Formula & Symmetry & Theory & Remark & Result \\
\hline
Ba3Sc2WO9 & P-3m1 & vdW-DF3-opt1 & - & hole conductivity effective mass (directional harmonic mean) 1.197 m0 \\
Sr₄SbBr₅ & C2/m & DFT-PBEsol & - & hole conductivity effective mass (directional harmonic mean) 0.524 m0; Hill-averaged shear modulus G_H 8.65 GPa; Young's modulus E in the Hill approximation 21.56 GPa; Poisson's ratio ν_H in the Hill approximation 0.246; longitudinal acoustic velocity (polycrystalline average) 2.567 km s⁻¹; transverse elastic wave velocity in the polycrystal 1.490 km s⁻¹ \\
Ca2MgSe3 & P-3m1 & DFT (LDA) & - & hole conductivity effective mass (directional harmonic mean) 0.375 m0 \\
K₃RbFr₂H₆ & Cm & DFT-r2SCAN & - & hole conductivity effective mass (directional harmonic mean) 0.844 m0; highest Γ-point phonon frequency of the simulation cell 759.7 1/cm; mixing energy relative to FrK₂H₃ and FrRb₂H₃ in the P3̄m1 structure 1.703 meV/atom \\
HfLi₂CaSrSe₅ & Cm & rev-vdW-DF2 & - & hole conductivity effective mass (directional harmonic mean) 0.435 m0; mixing energy relative to Sr₂Li₂HfSe₅ and Ca₂Li₂HfSe₅ in the C2/m structure 0.069 meV/atom \\
SnNa₂TeO₆ & R3 & r2SCAN+D3(BJ) & doubtful & hole conductivity effective mass (directional harmonic mean) 5.387 m0 \\
NaBiS2 & R3m & DFT-PBEsol & - & hole conductivity effective mass (directional harmonic mean) 0.880 m0; Hill-averaged shear modulus G_H 18.34 GPa; Young's modulus E in the Hill approximation 48.19 GPa; single-crystal elastic constant C11 84.30 GPa; single-crystal elastic constant C12 28.75 GPa \\
AgCaSrSb & F4̄3m & HLE17 & doubtful: the gap is so narrow that the bands may be inverted & hole conductivity effective mass (directional harmonic mean) 0.111 m0 \\
ZrBaAsPO₈ & Cm & DFT-PBEsol & doubtful & hole conductivity effective mass (directional harmonic mean) 4.275 m0 \\
Ga3AlAsSb3 & Cm & r2SCAN+D3(BJ) & - & hole conductivity effective mass (directional harmonic mean) 0.104 m0 \\
Ga5N2PAs2 & Cm & DFT-r2SCAN & - & hole conductivity effective mass (directional harmonic mean) 0.129 m0 \\
RbCsSe & P4/nmm & MS-B86bl & - & hole conductivity effective mass (directional harmonic mean) 1.880 m0 \\
BeRbCl₃ & Cmc2₁ & TASK & - & hole conductivity effective mass (directional harmonic mean) 2.221 m0 \\
AuScTe₂ & R3̄m & DFT-r2SCAN & - & hole conductivity effective mass (directional harmonic mean) 0.256 m0 \\
Ag₂Ba₂SeTeBr₂ & P4mm & MN12-L & - & hole conductivity effective mass (directional harmonic mean) 0.888 m0 \\
PbCdLa₂O₄Br₂ & Amm2 & rSCAN & doubtful & hole conductivity effective mass (directional harmonic mean) 1.712 m0 \\
Cd2Zn3S3Se2 & R3m & r2SCAN+D3(BJ) & - & hole conductivity effective mass (directional harmonic mean) 0.436 m0 \\
InAlB2N4 & I-42m & DFT-PBEsol & doubtful & hole conductivity effective mass (directional harmonic mean) 0.604 m0 \\
In₂ZnSiO₆ & R3̄ & vdW-DF & doubtful & hole conductivity effective mass (directional harmonic mean) 1.637 m0 \\
ZrBiCuS₄ & Imma & DFT-r2SCAN & - & hole conductivity effective mass (directional harmonic mean) 0.431 m0 \\
TaRb₃S₂Se₂ & Fmm2 & DFT-PBEsol & - & hole conductivity effective mass (directional harmonic mean) 1.289 m0; Hill-averaged shear modulus G_H 6.53 GPa; Young's modulus E in the Hill approximation 17.29 GPa; Poisson's ratio ν_H in the Hill approximation 0.323; longitudinal acoustic velocity (polycrystalline average) 2.475 km s⁻¹ \\
Pb₂HfGeO₈ & Cmm2 & DFT-r2SCAN & - & hole conductivity effective mass (directional harmonic mean) 1.857 m0 \\
Zr₂Hf₂S₃Se₅ & P3m1 & r2SCAN+SOC & - & hole conductivity effective mass (directional harmonic mean) 0.262 m0 \\
InFrO₂ & I4̄2d & DFT (LDA) & - & hole conductivity effective mass (directional harmonic mean) 3.014 m0 \\
Ge₂TiCl₈ & C2/m & GLLB-SC & - & hole conductivity effective mass (directional harmonic mean) 0.723 m0 \\
Li2TlNO4 & I-42m & DFT (LDA) & doubtful & hole conductivity effective mass (directional harmonic mean) 0.668 m0 \\
Zn₂CdMgO₄ & R3m & DFT-PBEsol & - & hole conductivity effective mass (directional harmonic mean) 0.527 m0; Hill-averaged shear modulus G_H 30.82 GPa; Young's modulus E in the Hill approximation 85.40 GPa; single-crystal elastic constant C11 175.0 GPa; single-crystal elastic constant C12 95.31 GPa \\
Ag4Al4S5O3 & P1 & DFT-r2SCAN & - & hole conductivity effective mass (directional harmonic mean) 1.051 m0; highest Γ-point phonon frequency of the simulation cell 854.6 1/cm; mixing energy relative to AgAlO₂ and AgAlS₂ in the Pna21 structure 24.11 meV/atom \\
Mo₂WSSe₅ & Cm & rVV10 & - & hole conductivity effective mass (directional harmonic mean) 0.894 m0; Hill-averaged shear modulus G_H 31.49 GPa; Young's modulus E in the Hill approximation 78.35 GPa; Poisson's ratio ν_H in the Hill approximation 0.244 \\
SbGaSO₆ & P312 & DFT-r2SCAN & - & hole conductivity effective mass (directional harmonic mean) 0.468 m0 \\
Mg7S2Se2Te3 & C2/m & DFT-r2SCAN & - & hole conductivity effective mass (directional harmonic mean) 0.422 m0 \\
PtAs2 & C2/c & DFT (LDA) & doubtful & hole conductivity effective mass (directional harmonic mean) 0.942 m0 \\